First-principles data

## CeMnSn(100) surface [C2/m, #12]
r²SCAN results
remark: on (100), next to Ce and Sn
energy of dissociatively adsorbed H2 with adjacent fragments, using the r²SCAN functional: 0.00 eV

## Ba12Si3O5 [Ia-3d], (100) surface
r²SCAN results
remark: on the first side of (100), next to Ba and Si
energy of dissociatively adsorbed H2 with adjacent fragments, using the r²SCAN functional: -1.30 eV

## Ti4BN2(130) surface [Cmcm, #63]
r²SCAN results
remark: on (130), next to B and Ti
energy of dissociatively adsorbed H2 with adjacent fragments, using the r²SCAN functional: -2.43 eV

## Mg2Au5Al(201) surface [Pbam, #55]
r²SCAN results
remark: on (201), next to Au
energy of dissociatively adsorbed H2 with adjacent fragments, using the r²SCAN functional: 0.24 eV

## MgZn3O4(010) surface [Pmn21, #31]
r²SCAN results
remark: on (010), next to O and Zn
energy of dissociatively adsorbed H2 with adjacent fragments, using the r²SCAN functional: -0.74 eV

## Zr2NbB6(0001) surface [P6/mmm, #191]
r²SCAN results
remark: on the Zr side of (0001), next to Zr
energy of dissociatively adsorbed H2 with adjacent fragments, using the r²SCAN functional: -2.40 eV

## BaRu2O8(110) surface [C2/m, #12]
r²SCAN results
remark: on (110), next to O
energy of dissociatively adsorbed H2 with adjacent fragments, using the r²SCAN functional: -2.29 eV

## Cd2V2O7(110) surface [C2/m, #12]
r²SCAN results
remark: on (110), next to Cd and O
energy of dissociatively adsorbed H2 with adjacent fragments, using the r²SCAN functional: 0.52 eV

## Hf3AlN(130) surface [Cmcm, #63]
r²SCAN results
remark: on (130), next to Al and Hf
energy of dissociatively adsorbed H2 with adjacent fragments, using the r²SCAN functional: -1.83 eV

## Fe5SiB2(001) surface [I4/mcm, #140]
r²SCAN results
remark: on (001), next to Fe
energy of dissociatively adsorbed H2 with adjacent fragments, using the r²SCAN functional: -0.70 eV

## W2TeS3(010) surface [Imm2, #44]
r²SCAN results
remark: on (010), next to W
energy of dissociatively adsorbed H2 with adjacent fragments, using the r²SCAN functional: -2.19 eV

## Sc6CN2(100) surface [C2/m, #12]
r²SCAN results
remark: on (100), next to Sc
energy of dissociatively adsorbed H2 with adjacent fragments, using the r²SCAN functional: -1.64 eV

## WNi2(110) surface [Immm, #71]
r²SCAN results
remark: on (110), next to Ni and W
energy of dissociatively adsorbed H2 with adjacent fragments, using the r²SCAN functional: -1.53 eV

## Ti8C3N2(01-12) surface [R-3m, #166]
r²SCAN results
remark: on the Ti2C side of (01−12), next to Ti
energy of dissociatively adsorbed H2 with adjacent fragments, using the r²SCAN functional: -2.05 eV

## ZrTi2O(021) surface [Cmmm, #65]
r²SCAN results
remark: on (021), next to Ti and Zr
energy of dissociatively adsorbed H2 with adjacent fragments, using the r²SCAN functional: -2.37 eV

## Sc2GaAs(111) surface [Cmcm, #63]
r²SCAN results
remark: on (111), next to Ga and Sc
energy of dissociatively adsorbed H2 with adjacent fragments, using the r²SCAN functional: -0.93 eV